First-principles data

PET-MAD-S 1.6 (machine-learned potential) run on Ca4ZnCd in P4/nmm (remark: without LO-TO splitting) finished: highest-frequency Γ mode without LO–TO splitting = 173 1/cm